Simulation summary

Q: What does r²SCAN+rVV10 give for As1 Hg1 I6 Rb2 [Fm-3m]?
A: The transport spin polarization (negative if minority spins dominate) is 0.00 %, the rms electron velocity at the Fermi level is 7.60 10⁵ m/s, the smallest principal plasma frequency is 2.79 eV, the product of bulk resistivity and electron mean free path is 50.8 10⁻¹⁶ Ω m², the ρ × λ (best axis) is 50.8 10⁻¹⁶ Ω m² and the resistivity × electron MFP, worst axis is 50.8 10⁻¹⁶ Ω m².